First-principles data

At the LAK on r2SCAN geometries level, an O atom (neighbours Zn at 1.99 Å (which has 5 O), In at 2.03 Å (5 O), In at 2.05 Å (5 O); 1.57 Å from the defect) at an O vacancy (charge +1; the missing O was bonded to 3 In and 1 Ga; nearest metals In at 2.0 Å, In at 2.1 Å, In at 2.4 Å, Ga at 2.4 Å and Ga at 2.9 Å) in InGaZnO<sub>4</sub> (amorphous) (remark: not checked against measurements; a learned potential made the glass; this form is never the stable one in HSE06) shows an isotropic ¹⁷O hyperfine coupling of -59.5 MHz, a principal ¹⁷O hyperfine value (smallest in size) of -48.4 MHz, a principal ¹⁷O hyperfine value (middle in size) of -48.6 MHz and a principal ¹⁷O hyperfine value (largest in size) of -81.4 MHz.
According to LAK on r2SCAN geometries, an O atom (neighbours Ga at 1.87 Å (which has 5 O), Zn at 1.87 Å (4 O), Ga at 1.88 Å (3 O); 3.17 Å from the defect) at an O vacancy (charge +1; the missing O was bonded to 3 Ga; nearest metals Ga at 2.0 Å, Ga at 2.4 Å, Ga at 2.5 Å, Ga at 3.1 Å and Zn at 3.5 Å) in amorphous gallium-zinc oxide (5:1 Ga:Zn) (remark: not checked against measurements; a learned potential made the glass; this form is never the stable one in HSE06) has an isotropic ¹⁷O hyperfine coupling of -65.4 MHz, a principal ¹⁷O hyperfine value (smallest in size) of -52.1 MHz, a principal ¹⁷O hyperfine value (middle in size) of -52.4 MHz and a principal ¹⁷O hyperfine value (largest in size) of -91.8 MHz.